DFT results

Q: What does hybrid DFT (HSE06) give for interstitial O in amorphous In-Ga oxide (In:Ga = 1:1) (at a site where it rests at charge 0 as a peroxide ion, with O bonded to In at 2.19 Å, In at 2.24 Å, Ga at 2.33 Å, and O bonded to Ga at 1.87 Å, In at 2.36 Å, Fermi level at the conduction band minimum, against ½O2) (remark: a learned potential made the glass; not checked against measurements, and a related check on crystals missed; a single hole may be bound too weakly; one site in one model)?
A: The formation energy of the defect in the -1 charge state is 0.51 eV.

Task: estimate the HSE06+rVV10 on r2SCAN+rVV10 geometries result for an Y atom adsorbed on free-standing graphene containing a divacancy with 4 N-for-C substitutions around its edge (remark: the same calculation in r2SCAN+rVV10 missed its lab check).
Answer: binding strength at the deepest site, measured from the isolated atom (positive if bound) 8.53 eV, energy of the transition state for crossing the sheet, with the free atom as zero -6.12 eV, energy at the most stable site relative to an adatom on the pristine sheet -6.84 eV and ΔE$_{TS}$ for passing through the sheet (ref. adatom on pristine sheet) -4.43 eV

Task: estimate the r2SCAN with HSE06 band edges + a polaron self-interaction correction result for Cl$_{\mathrm{i}}$ in bixbyite O$_3$Y$_2$ (remark: a lower state may be missing; the guest may have taken a host atom's site; a charge may not be stable; such peaks were too low in GaN).
Answer: photoluminescence peak energy for radiative recombination of a conduction-band electron with the defect in charge state 0 2.54 eV

Task: estimate the DFT-PBEsol result for gallium-doped wurtzite AlN (8.33% of cation sites) (0 GPa, one Al$_{44}$Ga$_4$N$_{48}$ quasirandom supercell, spatially uniform +P to −P switching through P6_3/mmc) (remark: not checked against measurements).
Answer: switching barrier E$_b$ 224.4 meV per formula unit and relative energy of the reversed state (initial state = 0, dopants not redistributed) 0.0 meV per formula unit

Q: What does ωB97M-V//r2SCAN+rVV10 give for atomic O adsorbed on hydroxylated anatase TiO2(001), with 4.7 terminal OH per nm² (coverage of 0.78 nm⁻²) (remark: not checked against measurements; the real surface's reconstruction is left out; a bond of the surface opens)?
A: The adsorption energy (negative if bound) is -1.82 eV and the adsorption energy relative to ½ O$_2$ is 0.86 eV.

Task: estimate the DD-r2SCAN result for Ir$_{\mathrm{i}}$ in monoclinic HfO$_2$ (space group P2$_1$/c) (μ$_{tot}$(q = 0) = 1 μB, μ$_{tot}$(q = -1) = 0 μB, q = 0 in a metastable atomic configuration) (remark: one charge is never the lowest (negative U); such values missed their lab check).
Answer: photon energy of vertical emission on electron capture at charge 0, if radiative 1.48 eV and vertical optical transition energy for electron ionization at q = -1 3.74 eV

Task: estimate the DFT (r2SCAN) result for F on O's site in amorphous In-Ga-Zn oxide (In:Ga:Zn = 2:1:3) (remark: a learned potential made the glass; not checked against measurements).
Answer: SD over sites of the energy of incorporation from ½F$_2$ into an existing oxygen vacancy (charge 0 before, +1 after, Fermi level at the conduction band edge) 0.48 eV

Task: estimate the r2SCAN on r2SCAN+rVV10 geometries result for a C atom (bonded to 3 H and Si; one of 3 alike) of intact adsorbed SiMe3(NMe2) on hydroxylated monoclinic ZrO$_2$ ($\bar{1}$11) facet with 4.5 μ-OH groups per nm² (surface coverage 0.75 nm⁻²) (remark: a bond of the surface opens).
Answer: ground-state QTAIM charge of C -0.69 e, Q$_{Bader}$ of C (final state, incl. core-hole charge) -1.40 e, Bader electrons gained by the adsorbate upon core-hole creation (overestimates the charge transfer) 0.09 and CLS_max − CLS_min for C 1s over like atoms (initial state) 0.16 eV

Q: What does PBEsol on r2SCAN+rVV10 geometries give for Ruddlesden-Popper Sr2TiO4 with 4 Ba for Sr in 4 formula units (lowest arrangement found, stress-free, space group P4/nmm, the ideal Ruddlesden-Popper cell's axes a ≤ b) (remark: not checked against measurements)?
A: The mean Born effective charge Z*$_{aa}$ of Ti is 6.88 e, the mean Born charge of titanium in the b direction is 6.88 e, the average Born effective charge of Ti along the c axis is 5.07 e, the mean Born effective charge Z*$_{aa}$ of O is -2.99 e, the mean Born charge of oxygen in the b direction is -2.99 e and the average Born effective charge of O along the c axis is -2.66 e.

Q: What does r2SCAN on r2SCAN+rVV10 geometries give for a C atom (bonded to 3 H and C; 4.5 Å above the adsorbate-free surface's top heavy atom) of intact adsorbed acetylacetone (enol) on O(2×2)/Ru(0001) surface with hcp-site O at 1/4 ML coverage (surface coverage 0.99 nm⁻²)?
A: The ground-state QTAIM charge of C is -0.03 e.

Task: estimate the PBEsol ΔSCF on r2SCAN+rVV10 geometries result for a Cl atom (bonded to Si of the surface) of reacted TiCl4 (split into Cl3Ti (on Ni and Si) and Cl (on Si)) on bare NiSi(010), in the setting Pnma, whose b is the shortest axis (coverage 0.89 per nm²) (remark: its lab check passed, but had no case like this; the thin slab distorts; the surface is metastable, as it has a lower form; other products may be lower).
Answer: binding energy of the Cl 2p3/2 photoemission line (zero at the Fermi level, calibrated using one measured line) 198.44 eV

Q: What does LAK ΔSCF on r2SCAN geometries give for an O atom (neighbours Zn at 1.99 Å (which has 4 O), In at 2.04 Å (4 O), In at 2.19 Å (6 O), In at 2.35 Å (6 O); 3.23 Å from the defect) at an O vacancy holding one H (charge +1; as H on metal; the missing O was bonded to 3 In and 1 Zn; nearest metals In at 2.0 Å, Zn at 2.5 Å, In at 2.6 Å, In at 2.8 Å and In at 3.0 Å) in amorphous In-Zn oxide (In:Zn = 5:1) (remark: not checked against measurements; a learned potential made the glass; without the cell's charged background, about 0.2 eV higher per unit of positive charge)?
A: The XPS chemical shift ΔE$_b$ of the O 1s level relative to its mean in the defect-free film is 0.71 eV.

Task: estimate the rev-vdW-DF2 result for NH$_3$ overlayer on Co(0001) (0.85 nm² surface supercell) (remark: not checked against measurements).
Answer: E$_{ads}$ per adsorbate at 1.2 nm⁻² (average, negative = bound) -0.90 eV, E$_{ads}$ per adsorbate at 2.4 nm⁻² (average, negative = bound) -0.81 eV, E$_{ads}$ per adsorbate at 3.5 nm⁻² (average, negative = bound) -0.72 eV, E$_{ads}$ per adsorbate at 4.7 nm⁻² (average, negative = bound) -0.64 eV and E$_{ads}$ per adsorbate at 5.9 nm⁻² (average, negative = bound) -0.52 eV

Q: What does hybrid DFT (HSE06) give for an O vacancy near the SiO$_2$/polar-GaN interfaces (GaN(0001)/a-SiO$_2$, Ga face, interface 1, 5.8 Å into a-SiO$_2$, site coordinated by 2 Si) (remark: one site in one model; shallow levels aren't counted)?
A: The thermodynamically stable charge state for E$_F$ at the GaN valence band maximum is 2 e and the stable charge state for the Fermi level at the GaN conduction band minimum is 0.00 e.

Task: estimate the harmonic transition-state theory on RPBE//rev-vdW-DF2 result for O-O bond scission in adsorbed O$_2$ to give 2 O* on Ir(111).
Answer: log10 of the rate constant of the forward reaction in s⁻¹ at 200 °C 11.8, log10 of the rate constant of the forward reaction in s⁻¹ at 300 °C 12.1, log10 of the rate constant of the forward reaction in s⁻¹ at 400 °C 12.2, log10(k$_{rev}$/s⁻¹) at 300 °C, per site at unit coverages -6.6 and log10 of the probability of reaction per surface impingement from the gas at 300 °C 0.0

Q: What does DFT (r2SCAN) give for a freestanding 0.37-nm-thick (101)-oriented thin film of Al$_2$Cu (space group I4/mcm) (atomic layers: 6, termination: Al on Cu (both surfaces), as-cut outer layer spacing: 0.34 Å)?
A: The relaxed interlayer distance between layers 1 and 2 from the top is 0.164 Å, the relaxed interlayer distance between layers 2 and 3 from the top is 0.364 Å and the relaxed interlayer distance between layers 3 and 4 from the top is 1.232 Å.

Task: estimate the transition-state theory on r2SCAN-D4//PBE0-D3(BJ) result for the gas-phase reaction Rh(dmap)3 + NH3 → Rh(NH2)(dmap)2 + Hdmap (dmap: 1-dimethylamino-2-propoxo) (remark: not checked against measurements; the saddle lies below the separated products; the reactants first form a complex; the barrier from the reactants' complex may be much higher).
Answer: log10(k$_{obs}$/s⁻¹) under pseudo-first-order conditions, 100 Pa co-reactant, 200 °C 3.6, log10(k$_{obs}$/s⁻¹) under pseudo-first-order conditions, 100 Pa co-reactant, 300 °C 3.4 and log10(k$_{obs}$/s⁻¹) under pseudo-first-order conditions, 100 Pa co-reactant, 400 °C 3.3

Task: estimate the PBE0-D3(BJ)/SMD//B3LYP-D4 result for aqueous Si-O scission with NH$_2$O⁻ as the etching species (Si(OSiH$_3$)$_2$F-OSiH$_3$ cluster for SiO$_2$) (1 M etchant, 3 more waters treated explicitly, associative channel) (remark: this method missed its lab check; the change with temperature is unreliable).
Answer: common logarithm of the transition-state theory (TST) rate per bond per second in 1 molar etchant at 80 °C 4.2

Q: What does RPBE//rev-vdW-DF2 give for Si$_2$Ta (10$\bar{1}$1) (space group P6$_4$22) (outer planes as cut: TaSi/Si/Si/Si at depths of 0.0/0.5/1.1/1.2 Å) (remark: not checked against measurements)?
A: The surface energy γ (at mid-range chemical potentials) is 2.07 J/m².

Task: estimate the DFT (r2SCAN) result for an O atom (neighbours Ga at 1.92 Å (which has 4 O), Ga at 1.92 Å (3 O), Zn at 2.00 Å (4 O), Zn at 2.03 Å (5 O); 2.89 Å from the defect) at an O vacancy (charge +1; the missing O was bonded to 1 In, 1 Ga and 1 Zn; nearest metals Zn at 1.7 Å, Ga at 1.9 Å, In at 2.6 Å, Ga at 3.0 Å and Ga at 3.0 Å) in amorphous In-Ga-Zn oxide (In:Ga:Zn = 1:3:2) (remark: not checked against measurements; a learned potential made the glass; this form is never the stable one in HSE06).
Answer: A$_{iso}$(¹⁷O) -47.6 MHz, smallest-magnitude principal value of the ¹⁷O hyperfine tensor -37.4 MHz, ¹⁷O hyperfine coupling A$_{yy}$ (intermediate-magnitude principal value) -37.5 MHz and ¹⁷O HFC tensor principal value of greatest magnitude -67.8 MHz

Task: estimate the scalar-relativistic r2SCAN result for the Ar–Zr pair (neutral atoms, isolated) (most stable electronic state found).
Answer: relative energy E$_{rel}$ of the second-lowest vs. the lowest electronic configuration found at 0.3 Å 0.88 eV, relative energy E$_{rel}$ of the second-lowest vs. the lowest electronic configuration found at 0.35 Å 0.09 eV, relative energy E$_{rel}$ of the second-lowest vs. the lowest electronic configuration found at 0.4 Å 0.55 eV, relative energy E$_{rel}$ of the second-lowest vs. the lowest electronic configuration found at 0.45 Å 0.60 eV, relative energy E$_{rel}$ of the second-lowest vs. the lowest electronic configuration found at 0.5 Å 0.49 eV and relative energy E$_{rel}$ of the second-lowest vs. the lowest electronic configuration found at 0.6 Å 0.59 eV

Q: What does HSE06 on r2SCAN+rVV10 geometries give for Ca-doped monoclinic Hf$_{0.5}$Zr$_{0.5}$O$_2$ (P21/c) with Ca on 3.12% of cation sites and charge-compensating vacancies on 1.56% of O sites (epitaxially strained to the (111) plane of the polar phase at -1% biaxial strain, in its own lowest-energy orientation, single Zr$_{16}$Hf$_{15}$CaO$_{63}$ SQS) (remark: not checked against measurements; the monoclinic phase is strongly distorted)?
A: The computed band gap (counting any defect levels) is 5.39 eV.

Task: estimate the rev-vdW-DF2 result for solid Si2H6O (SMILES [SiH3]O[SiH3]) (molecular crystal, space group P212121, 4 formula units per primitive cell) (remark: this method missed its lab check on differences between like compounds; probably too high, as the crystal has no thermal expansion or disorder).
Answer: entropy change from crystal to vapour at 298 K and a pressure of 1 bar 174 J/(mol K)

Task: estimate the detailed balance with unit sticking on r2SCAN+rVV10//rev-vdW-DF2 result for SiH3Cl adsorbed on Si/Ti-terminated C54-TiSi2(131) (axes a < b < c) (remark: the same calculation in rev-vdW-DF2 missed its lab check on binding energies; some starts fell apart, so it may be short-lived).
Answer: log10(k$_d$/s⁻¹) for desorption at 200 °C -0.4, log10(k$_d$/s⁻¹) for desorption at 300 °C 2.5 and log10(k$_d$/s⁻¹) for desorption at 400 °C 4.5

Task: estimate the transition-state theory on HSE06-D3(BJ)//r2SCAN+rVV10 result for the reaction N-H* + Ru(EtCp)2 → N-Ru(EtCp)* + EtCpH (Ru(EtCp)2 = bis(ethylcyclopentadienyl)ruthenium) at a full inhibitor layer of CF3COOH (bound by CF3COOH + NH2* → C2O2F3* + NH3; 3.4 per nm²) on amorphous Si3N4 with 4.3 NH2 and 4.3 NH per nm² (1.16 nm² cell, gas at 10 Pa) (remark: not checked against measurements; its edge-sharing tetrahedra may be unusually reactive; one patch of a glass that a learned potential made; the slab has a lower form; with estimated vibrations).
Answer: activation energy for reaction out of the adsorbed state from the Arrhenius equation at 250 °C 4.30 eV, log10 of the surface reaction rate constant relative to the adsorbed state, k in s⁻¹, T = 250 °C -28.5, log10 k$_r$ (reverse reaction, k$_r$ in s⁻¹) at 250 °C 2.7 and log10 of the reactive sticking coefficient at 250 °C -42.2

Task: estimate the DFT (r2SCAN) result for N on O's site in amorphous In-Ga oxide (In:Ga = 1:5) (at an O site originally bonded to Ga at 1.91 Å, Ga at 2.06 Å, Ga at 2.07 Å, In at 2.33 Å) (remark: a learned potential made the glass; not checked against measurements, and a related check on crystals missed; one site in one model).
Answer: (+/-) transition level above the valence band 0.66 eV

Task: estimate the CCSD(T)//ωB97X-D3(BJ) result for the HfBr⁺ + Br + 2e⁻ channel in electron ionization of gaseous HfBr$_2$ (remark: not checked against measurements).
Answer: thermodynamic threshold energy at 0 K 11.51 eV

Task: estimate the RPBE//rev-vdW-DF2 result for an adlayer of atomic Si on Ru/Si-terminated CsCl-type RuSi(110) (0.97 nm² surface supercell) (remark: not checked against measurements; lies above a mixture of thinner and denser layers in rev-vdW-DF2).
Answer: average formation energy per adsorbed species at 4.1 per square nanometre, relative to SiH$_4$ and H$_2$ in the gas phase -0.02 eV, average formation energy per adsorbed species at 6.2 per square nanometre, relative to SiH$_4$ and H$_2$ in the gas phase -0.02 eV and average formation energy per adsorbed species at 8.2 per square nanometre, relative to SiH$_4$ and H$_2$ in the gas phase -0.06 eV

Q: What does r2SCAN+rVV10 give for a single Cu adatom on a pseudomorphic Cu overlayer one atomic layer thick on Ta(110) (remark: the adatom is metastable, as it's lower once it enters or rearranges the surface; the adatom is partly embedded, or the surface buckles under it; the added element's arrangement is assumed)?
A: The d(ad–Cu), shortest, most stable site is 2.35 Å, the adatom height at the lowest-energy site, relative to the outermost atom of the clean surface is 0.34 Å, the Bader charge at the most stable site is -0.26 e and the abs(m$_s$) of the adatom from Hirshfeld partitioning, lowest-energy adsorption site is 0.00 μ_B.

Task: estimate the RPBE//PBE0-D3(BJ) result for the gas-phase reaction Al(CH3CH(CH2)CH3)2Cl → Al(CH3CH(CH2)CH3)(CH3CHCH2)Cl + CH3 (remark: not checked against measurements).
Answer: reaction enthalpy at 298 K 273.5 kJ/mol

Q: What does PBEsol on r2SCAN geometries give for chromium on a scandium site at an antiphase domain boundary lying on (111) in Al$_3$Sc (space group Pm$\bar{3}$m) (rigid-body shift (1/2)[1$\bar{1}$0]) (remark: not checked against measurements; the reference site may not be converged; this method finds another magnetic state)?
A: The segregation energy at the site closest to the fault plane (negative = bound) is -0.536 eV.

Task: estimate the rev-vdW-DF2 result for CHNC(ads) → CH(ads) + CN(ads) on IrSi(011) with Si termination, axes b < a < c (remark: not checked against measurements).
Answer: ΔE$_r$ (each adsorbed species calculated separately) 0.43 eV